Crystal & Symmetry & System & Functional & Remark & Result \\
\hline
YCu3Al2 & Cmmm & neutral Cu vacancy (8-fold site), 36-atom cell, from the pure elements & HSE06 hybrid DFT & doubtful: it includes the strain energy of another functional's geometry & formation energy 1.5 eV \\
Mn2CoS5O & Cm & - & HSE12s & - & net magnetic moment μ 0.6 μB per atom \\
InGa$_{7}$As$_{2}$Sb$_{6}$ & P1, No. 1 & neutral vacancy on the As sublattice (VAs) (next to 2 Ga and 2 In), 32-atom cell, from the pure elements & SG4 & doubtful: it includes the strain energy of another functional's geometry & formation energy 2.1 eV \\
TaTi$_{3}$C$_{4}$ & Pm$\bar{3}$m, No. 221 & neutral C interstitial (C$_\text{i}$), 32-atom cell & WC & - & D(E) averaged from about 0.4 eV below to about 0.4 eV above E$_{F}$ 0.261 states/eV per atom \\
MnFeGa & I4mm, No. 107 & Ni replacing Fe (NiFe), 11.1% Ni & DFT (PBEsol) & doubtful & unit-cell parameter a 2.618 Å; c-axis lattice parameter 9.976 Å; average distance from the dopant site to its 12 nearest neighbors 2.509 Å; volume change per atom 0.993 % \\
HfTi2N3 & P-1 & neutral H interstitial, 24-atom cell, from the pure elements & r2SCAN meta-GGA & - & formation energy 2.0 eV \\
Cs2Ga2As2O & C2/m & - & r2SCAN+D3(BJ) & - & computed electronic band gap 1.3 eV \\
HfS$_{2}$Br$_{2}$ & C2/m, No. 12 & - & SCAN+rVV10 & - & directional harmonic mean hole mass ⟨1/m$_{h}$*⟩⁻¹ 2.357 mₑ \\